Computed values

IrO₂, 2D form, two layers, parallel, O over a deeper O by r²SCAN+rVV10 -> calculated band gap 0.00 eV
AlTi (P-6m2, No. 187), 1 + 1 superlattice by revPBE (remark: doubtful: the average over energy may be far from the value at the Fermi level itself, and can even change the other way) -> density of states within about 0.4 eV of the Fermi level 1.060 states/eV per atom
AlGa₃Sb₄ (Amm2, No. 38) by HSE06@PBE -> calculated band gap 0.80 eV
InBNAs (R3m) by PET-OMat-S (machine-learned potential) -> volume 15.2 Å³/atom
WS2, sheet, two layers, turned 180°, S over a hollow by LDA -> binding energy of the two layers 0.152 J/m²
Cd2ZnHgSe2Te2 (Pm), 1 + 1 superlattice by PBE -> formation energy -0.45 eV/atom
Co₂Mn₂SbAs (P-4m2, No. 115), 1 + 1 superlattice by optB86b-vdW (remark: doubtful: it includes the strain energy of another functional's geometry) -> formation energy -0.10 eV/atom
WSeS (P-3m1, No. 164), 4 + 4 superlattice by PBE+D3(BJ) (remark: doubtful) -> mean electronic relative permittivity 12.51, long-wavelength refractive index (mean over directions) 3.536
GaS, 2D form, two layers, turned 180°, S over a hollow by PBE+D3(BJ) -> ionization energy 5.97 eV
PtClBr, sheet, two layers, turned 180°, Br over Br by PBE+D3(BJ) (remark: doubtful) -> work function 5.22 eV
ZrHfPb₂O₆ (P4mm, No. 99), 1 + 1 superlattice by PBEsol -> formation energy -2.61 eV/atom
AlGaAsP (Pmm2), 2 + 2 superlattice by PET-MAD-S 1.6+D3(BJ) (machine-learned potential) -> volume 21.2 Å³/atom